clean (110) surface of molybdenum, Si atom (bonded to 4 Mo of the surface) of reacted SiCl2 (split into Si (on Mo) and 2 × Cl (on Mo)), 0.89 nm⁻² coverage; PBEsol ΔSCF on r²SCAN+rVV10 geometries (remark: its lab check passed, but had no case like this; other products may be lower); core-level Si 2p3/2 binding energy (from the Fermi level, calibrated to one measured line) 98.41 eV
gaseous chlorotrimethylsilane (SiMe3Cl), Si atom (bonded to 3 C and Cl), one molecule in free space; r²SCAN ΔSCF on r²SCAN+rVV10 geometries; core-level Si 2p3/2 binding energy (from the vacuum level, calibrated to one measured line) 106.91 eV; core-level Si 2p3/2 binding-energy shift (relative to Si bonded to 4 H in gaseous SiH4) -0.19 eV; initial-state part of the Si 2p3/2 shift (relative to Si bonded to 4 H in gaseous SiH4) 0.39 eV; final-state (screening) part of the Si 2p3/2 shift (relative to Si bonded to 4 H in gaseous SiH4) -0.58 eV
(2×1)-reconstructed Si(100) surface with one Si–OH and one Si–H per dimer, all Si–OH on the same side of the row, surface Si atom (bonded to O and 2 Si, and to O of the adsorbate; 1.4 Å below the adsorbate-free surface's top heavy atom) beside reacted MeSO3H (split into CH4O2S (with no bond to the surface) and O (on Si)), 0.85 nm⁻² coverage; r²SCAN ΔSCF on r²SCAN+rVV10 geometries (remark: its lab check passed, but had no case like this; other products may be lower); core-level Si 2p3/2 binding energy (from the vacuum level of the adsorbate-free surface, calibrated to one measured line) 105.28 eV; core-level Si 2p3/2 binding-energy shift (relative to the substrate's own line) 1.71 eV; initial-state part of the Si 2p3/2 shift (relative to the substrate's own line) 0.93 eV; final-state (screening) part of the Si 2p3/2 shift (relative to the substrate's own line) 0.78 eV
Ru(0001) with a quarter monolayer of atomic oxygen adsorbed at hcp hollows in a (2×2) arrangement, Si atom (bonded to 3 Cl and Si, and to O and Ru of the surface) of intact adsorbed Si2Cl6, 0.99 nm⁻² coverage; RPBE ΔSCF on r²SCAN+rVV10 geometries (remark: its lab check passed, but had no case like this; at best metastable, as a reacted form is lower); core-level Si 2p3/2 binding energy (from the Fermi level, calibrated to one measured line) 101.33 eV